First-principles data

phonons alone in PBEsol, at 300 K predicts that PdAg₂Cd [P4/mmm, tetragonal] has an electron mean free path at 300 K of 38.5 nm.
phonons alone in r2SCAN, at 300 K gives Zr2GaSb3 [P-4m2] an electron mean free path at 300 K of 8.2 nm.